tetragonal La2Pd3CuSb4 (P-4m2), 121Sb Mössbauer spectroscopy by DFT (r2SCAN) → average isomer shift relative to InSb 0.70 mm/s
monoclinic RbSb2 (C2/m), 121Sb Mössbauer spectroscopy by r2SCAN+rVV10 → average isomer shift relative to InSb -1.16 mm/s
orthorhombic CuInSb2Se5 (Cmc2_1), 121Sb Mössbauer spectroscopy by r2SCAN+rVV10 → average isomer shift relative to InSb -5.90 mm/s
Y5Sb3 (Pnma), 121Sb Mössbauer spectrum by r2SCAN+rVV10 → average isomer shift relative to InSb 1.76 mm/s
rhombohedral PdPt3Sb8 (R-3), 121Sb Mössbauer spectroscopy by DFT (r2SCAN) → average isomer shift relative to InSb -0.49 mm/s
TlSb2Cl7 (P-1), 121Sb Mössbauer spectrum by r2SCAN+rVV10 → average isomer shift relative to InSb -7.92 mm/s
triclinic Ag3BiSb2S6 (P-1), 121Sb Mössbauer spectroscopy by DFT (r2SCAN) → average isomer shift relative to InSb -4.66 mm/s
orthorhombic K2SrCdSb2 (Pmc2_1), 121Sb Mössbauer spectroscopy by r2SCAN+rVV10 → average isomer shift relative to InSb 0.96 mm/s
Sn3Sb2Se (P21/c), 121Sb Mössbauer spectrum by r2SCAN+rVV10 → average isomer shift relative to InSb -1.09 mm/s
rhombohedral Ti5Fe4Sb4 (R3m), 121Sb Mössbauer spectroscopy by DFT (r2SCAN) → average isomer shift relative to InSb 2.90 mm/s
rhombohedral SbSCl9 (R-3m), 121Sb Mössbauer spectroscopy by r2SCAN+rVV10 → average isomer shift relative to InSb 4.67 mm/s
Ca2NiPt3Sb4 (P-4m2), 121Sb Mössbauer spectrum by DFT (r2SCAN) → average isomer shift relative to InSb 0.68 mm/s
tetragonal CeUZn2Sb2O2 (P4mm), 121Sb Mössbauer spectroscopy by DFT (r2SCAN) → average isomer shift relative to InSb 0.87 mm/s
Ca2ScHfSb4 (P2/m), 121Sb Mössbauer spectrum by r2SCAN+rVV10 → average isomer shift relative to InSb 1.03 mm/s
tetragonal Sr2YRh4Sb3 (P-4m2), 121Sb Mössbauer spectroscopy by DFT (r2SCAN) → average isomer shift relative to InSb 2.03 mm/s
Ba2Ag3AuSb4 (P-4m2), 121Sb Mössbauer spectrum by r2SCAN+rVV10 → average isomer shift relative to InSb -0.39 mm/s
monoclinic Bi5Sb7 (Cm), 121Sb Mössbauer spectroscopy by r2SCAN+rVV10 → average isomer shift relative to InSb -2.22 mm/s
orthorhombic La2Pd5Sb3 (Cmc2_1), 121Sb Mössbauer spectroscopy by DFT (r2SCAN) → average isomer shift relative to InSb 1.67 mm/s
Sr6Sb2O11 (P1), 121Sb Mössbauer spectrum by DFT (r2SCAN) → average isomer shift relative to InSb 7.52 mm/s
Sr3Pt2Sb4 (C2/m), 121Sb Mössbauer spectrum by r2SCAN+rVV10 → average isomer shift relative to InSb 0.21 mm/s
CaSb2P (P4mm), 121Sb Mössbauer spectrum by r2SCAN+rVV10 → average isomer shift relative to InSb -1.68 mm/s
triclinic K2Sb2Te3S (P1), 121Sb Mössbauer spectroscopy by r2SCAN+rVV10 → average isomer shift relative to InSb -4.60 mm/s
rhombohedral CrV6Sb3O24 (R3), 121Sb Mössbauer spectroscopy by DFT (r2SCAN) → average isomer shift relative to InSb 9.11 mm/s
tetragonal La2Rh3AuSb4 (P-4m2), 121Sb Mössbauer spectroscopy by DFT (r2SCAN) → average isomer shift relative to InSb 1.57 mm/s
monoclinic V3Sb2 (C2/m), 121Sb Mössbauer spectroscopy by DFT (r2SCAN) → average isomer shift relative to InSb 1.44 mm/s
orthorhombic Hf3NiSb7 (Pnma), 121Sb Mössbauer spectroscopy by DFT (r2SCAN) → average isomer shift relative to InSb -0.08 mm/s
Sr3RhSb3 (C2/m), 121Sb Mössbauer spectrum by r2SCAN+rVV10 → average isomer shift relative to InSb 0.83 mm/s
orthorhombic Sc5Sb4Te (Immm), 121Sb Mössbauer spectroscopy by r2SCAN+rVV10 → average isomer shift relative to InSb 1.43 mm/s
monoclinic RuOsSb4 (P2/m), 121Sb Mössbauer spectroscopy by DFT (r2SCAN) → average isomer shift relative to InSb 0.19 mm/s
tetragonal Sr2Ni3PdSb4 (P-4m2), 121Sb Mössbauer spectroscopy by DFT (r2SCAN) → average isomer shift relative to InSb 0.82 mm/s
monoclinic Ca3DySb3 (Cc), 121Sb Mössbauer spectroscopy by r2SCAN+rVV10 → average isomer shift relative to InSb 1.49 mm/s
tetragonal ScRuSb2 (P4/nmm), 121Sb Mössbauer spectroscopy by DFT (r2SCAN) → average isomer shift relative to InSb -0.26 mm/s